DFT results

According to DFT-r2SCAN, Ruddlesden-Popper Sr2TiO4 (I4/mmm) has a Fröhlich effective mass for holes of 1.8 m_e and an electron Fröhlich mass of 0.94 m_e.

At the DFT-r2SCAN level, cadmoselite (CdSe) shows a Fröhlich effective mass for holes of 0.75 m_e and an electron Fröhlich mass of 0.10 m_e.

At the DFT-r2SCAN level, CdSnP2 chalcopyrite shows a Fröhlich effective mass for holes of 0.30 m_e and an electron Fröhlich mass of 0.076 m_e.

At the DFT-r2SCAN level, cubic SrF2 (Fm-3m) shows a Fröhlich effective mass for holes of 3.4 m_e and an electron Fröhlich mass of 0.53 m_e.

According to DFT-r2SCAN, double perovskite Ba2InTaO6 has a Fröhlich effective mass for holes of 2.1 m_e and an electron Fröhlich mass of 3.1 m_e.

At the DFT-r2SCAN level, YSc3O6 (P21/m) shows a Fröhlich effective mass for holes of 1.6 m_e and an electron Fröhlich mass of 1.1 m_e.

According to DFT-r2SCAN, HfZr3O8 (P1) has a Fröhlich effective mass for holes of 2.3 m_e and an electron Fröhlich mass of 2.6 m_e.

At the DFT-r2SCAN level, Cu2BeSnS4 (I-42m) shows a Fröhlich effective mass for holes of 0.65 m_e and an electron Fröhlich mass of 0.18 m_e.

At the DFT-r2SCAN level, Al4SiC4 (P63mc) shows a Fröhlich effective mass for holes of 3.6 m_e and an electron Fröhlich mass of 0.36 m_e.

According to DFT-r2SCAN, B1 YN has a Fröhlich effective mass for holes of 0.53 m_e and an electron Fröhlich mass of 0.26 m_e.

According to DFT-r2SCAN, Rb6AlSb3 (P21/m) (remark: The slope is steeper than 3 meV/K, far beyond any that we have tested, so it's doubtful; By 300 K the gap moves by over half of itself, which is too much for a theory of second order) has a Fröhlich effective mass for holes of 1.5 m_e and an electron Fröhlich mass of 0.24 m_e.

At the DFT-r2SCAN level, MgZn3O4 (Pmn21) shows a Fröhlich effective mass for holes of 2.6 m_e and an electron Fröhlich mass of 0.26 m_e.

According to DFT-r2SCAN, InAlP2 (I-42d) has a Fröhlich effective mass for holes of 0.66 m_e and an electron Fröhlich mass of 0.39 m_e.

According to DFT-r2SCAN, CuMg2GaSe4 (I-42m) has a Fröhlich effective mass for holes of 1.3 m_e and an electron Fröhlich mass of 0.17 m_e.

At the DFT-r2SCAN level, CaGeO3 wollastonite (P-1) shows a Fröhlich effective mass for holes of 9.0 m_e and an electron Fröhlich mass of 0.46 m_e.

At the DFT-r2SCAN level, LiInS2 (Pna21) shows a Fröhlich effective mass for holes of 1.4 m_e and an electron Fröhlich mass of 0.34 m_e.